Computed values

Crystal & System & Method & Remark & Initial-state O 1s binding-energy shift (relative to its element's mean in the defect-free film) [eV] & Initial-state O 1s binding-energy shift (relative to the same atom without the defect) [eV] \\
\hline
amorphous InGaZnO$_4$ & O atom (bonded to 1 Ga and 2 Zn; 3.77 Å from the defect) at an O vacancy (charge +2; the missing O was bonded to 2 In and 1 Zn; nearest metals In at 1.9 Å, In at 2.3 Å, Zn at 2.4 Å, Ga at 3.4 Å and Ga at 3.5 Å) & DFT (r2SCAN) & not checked against measurements; a learned potential made the glass; includes a lasting rearrangement of the glass; without the cell's charged background, about 0.2 eV higher per unit of positive charge; with the core hole its sign may differ & 0.56 & 0.32 \\